First-principles data

At the HSE level, Al2InAs3 (space group #36) (uniaxially strained by +1.5% along [001]) shows a computed Eg of 1.85 eV.
At the LAK level, Cd2Sc3AlO8 (space group #166) shows a computed Eg of 3.23 eV.
According to HSE, Nb2Ru3Sn2 (space group #160) (under +0.75% shear between [1-100] and [11-20]) has a computed Eg of 0.73 eV.
According to HSE, Pb7S5Se2 (space group #166) has a computed Eg of 0.85 eV.
At the r²SCAN+D3(BJ) level, K2O (space group #166) shows a computed Eg of 1.87 eV.
According to HSE, ZrV2S (space group #63) (constrained to the ZrTi2S lattice) has a computed Eg of 0.00 eV.
According to DFT-LDA, MgPbSnTe3 (space group P3m1) (+3% uniaxial strain along [0001]) has a computed Eg of 0.00 eV.
At the r²SCAN level, TlInMnSnI6 (space group R3) shows a computed Eg of 1.67 eV.
According to DFT-LDA, BaPb2GaO4F (space group #140) has a computed Eg of 1.94 eV.
According to HSE03, Al3P2As (space group C2/m) (C2/m order) has a computed Eg of 0.00 eV.
At the r²SCAN+D3(BJ) level, Nb2Sn3Ge (space group #43) (uniaxially strained by -1.2% along [001]) shows a computed Eg of 0.00 eV.
At the HSE level, Sr2NiO3Cl (space group #129) shows a computed Eg of 0.00 eV.